vacancy-ordered double perovskite PtRb2Cl6 in Fm-3m, neutral Rb vacancy, vs. pure elements, 36 atoms/cell; DFT-PBEsol; ΔEf: 5.27 eV
H2Al2SO3, neutral S vacancy in a sheet, supercell size: 32 atoms; vdW-DF-C09 (remark: doubtful); ionization potential (IP): 4.34 eV
4Hb-TaSe2 in P63/mmc; PBE+D3(BJ); unit-cell edge length a: 3.430 angstrom; c-axis length: 24.61 angstrom; calculated density: 8.979 g cm⁻³; nearest-neighbor distance averaged over all atoms: 2.595 angstrom; average interlayer spacing: 6.152 angstrom; vs measured: a = 3.46, c = 25.18 Å (4H(b)); TaSe2 (2H, P63/mmc): density 8.66 g/cm³
IrTeSe in Cm; DFT (LDA) (remark: doubtful: it includes the strain energy of another functional's geometry); E_mix (ref. IrTe2 and IrSe2, both C2/m): 30.44 meV/atom
Ag2CuSn in P21/m, (010) surface, 4.6 Å film; DFT-r2SCAN; computed energy band gap: 0.00 eV
GaIrTh in P31m, Ru dopant on an Ir site (next to 3 Ga and 6 Th), 1 in every 9 substituted; r2SCAN+SOC; near-Fermi-level density of states (DOS, window half-width ≈ 0.4 eV): 0.592 states/eV per atom
wurtzite AlP in P63mc, (10-10) surface, 16.7 Å film; r2SCAN+D3(BJ); conduction band minimum below the vacuum level: 3.74 eV
AuZr4P in P4/mcc, (1 0 1) surface, 6.2-Å-thick slab; DFT-PBEsol; surface formation energy: 1.82 J/m2
Bi4S3Te3 in P1; PBE+D3(BJ); unit-cell edge length a: 4.190 angstrom; cell parameter along the b axis: 7.239 angstrom; c-axis length: 9.905 angstrom
NbVO4 in P-42_1m, (1 0 0) surface, 9.4-Å-thick slab; RPBE; computed energy band gap: 0.00 eV
AlAs, (1 1 0) surface, 6.0-Å-thick slab; DFT-r2SCAN; surface formation energy: 0.91 J/m2
Ga2NAs in P-4m2; PET-OMat-S (machine-learned potential); atomic volume: 17.1 Å3/atom